Cu3AsS4 [I-42m], C substituting for S, 1 in 16
functional: r²SCAN+D3(BJ)-ATM
remark: doubtful: it includes the strain energy of another functional's geometry
substitution energy: 3.5 eV

NaLiBeGeSe4 [I-4, No. 82]
functional: DFT (PBEsol)
bulk modulus: 36 GPa

half-Heusler TmNiSb, (110) surface plane, 6.6 Å thick film
functional: PBEsol+DMFT
largest lasting moment of a d shell in the paramagnet: 0.084 μB
largest instantaneous moment of a d shell: 0.965 μB
mass enhancement of the quasiparticles: 1.155

Bi2Sb4S4Te5, germanium substituting for bismuth (next to 2 S and 4 Te) in a sheet, 1 out of 4
functional: HSE06 hybrid DFT
remark: doubtful
net spin moment of the cell: 1 μB

Ba2IrCuS5O [Cm]
functional: r2SCAN meta-GGA
remark: doubtful
density of states within about 0.4 eV of the Fermi level: 0.485 states/eV per atom

Fr2CdSe2 [Ibam, No. 72]
functional: DD-PBE0
theoretical widest gap near the Fermi level: 3.013 eV
theoretical gap between filled and empty levels: 3.013 eV

Zr7As4 [P-1, No. 2]
functional: r²SCAN+SOC
density of states within about 0.4 eV of the Fermi level: 0.629 states/eV per atom

Pt6PdNi8 [C2/m, No. 12]
functional: r2SCAN meta-GGA
density of states within about 0.4 eV of the Fermi level: 1.031 states/eV per atom
spin polarisation near the Fermi level: -62.12 %
largest spin moment on one atom: 0.919 μB

Hg4STe3 [R3m, No. 160], cadmium substituting for mercury (site 4 of 4), 1 out of 16
functional: MACE-MPA-0 (machine-learned potential)
substitution energy: -0.7 eV

La3CoAl3Sn2 [P-62m, No. 189], (10-10) surface plane, 6.4 Å thick film
functional: HSE12s
remark: doubtful: it includes the strain energy of another functional's geometry
surface energy: 1.0 J/m2

CsKNa2Se2 [P4mm]
functional: HSE06 hybrid DFT
mean electron effective mass: 0.27 m_e

Sr2Ni3 [Immm], (100) surface, 4.2 Å film
functional: HSE06 hybrid DFT
remark: doubtful: it includes the strain energy of another functional's geometry
surface energy: 0.8 J/m2

Hf5TiC6 [P-3m1, No. 164], neutral boron interstitial, 36-atom supercell, elemental reference states
functional: r2SCAN meta-GGA
formation energy: 1.4 eV

Mo3Ru5 [P-6m2, No. 187], iron substituting for molybdenum (site 2 of 2), 16.7% Fe-doped
functional: r2SCAN meta-GGA
density of states within about 0.4 eV of the Fermi level: 0.936 states/eV per atom

Ca5Ga2Al [Fmmm], Zn substituting for Ga, 1 in 8
functional: DFT-LDA
density of states within about 0.4 eV of the Fermi level: 0.878 states/eV per atom

C3NH5Br, nanosheet
functional: r2SCAN meta-GGA
lattice constant a: 5.616 Å
lattice constant b: 8.928 Å
height between the outermost atoms: 3.855 Å

AuCu7Sn8 [P-3m1, No. 164], neutral tin vacancy (site 2 of 4), simulation box of 48 atoms
functional: HSE06 hybrid DFT
density of states within about 0.4 eV of the Fermi level: 0.290 states/eV per atom

AuCuNi3Sn2 [Cm], (010) surface, 7.8 Å film
functional: HSE06 hybrid DFT
remark: doubtful: it includes the strain energy of another functional's geometry
surface energy: 1.1 J/m2

Ta2MoPt5 [Cmmm, No. 65]
functional: HSE06 hybrid DFT
density of states within about 0.4 eV of the Fermi level: 0.451 states/eV per atom
energy of mixing from Mo3Pt5 and Ta3Pt5 in the Cmmm structure: -139.3 meV/atom

Ca4Pt3Ag [R-3m], (10-10) surface, 4.3 Å film
functional: MACE-MPA-0 (machine-learned potential)
surface energy: 0.7 J/m2

V7Pt [Im-3m, No. 229], copper substituting for platinum, 1 out of 4
functional: BEEF-vdW
density of states within about 0.4 eV of the Fermi level: 1.290 states/eV per atom

MgLa2CoO6 [R-3, No. 148], rhodium substituting for cobalt, 1 out of 4
functional: r²SCAN+rVV10
net spin moment of the cell: 4 μB
largest spin moment on one atom: 0.751 μB

B4 ZnO, hydrogen substituting for oxygen, 1 out of 24
functional: MACE-MPA-0 (machine-learned potential)
substitution energy: 3.7 eV

MgV2O5 [Cmcm, No. 63]
functional: r²SCAN+D3(BJ)
mean electron effective mass: 2.70 m_e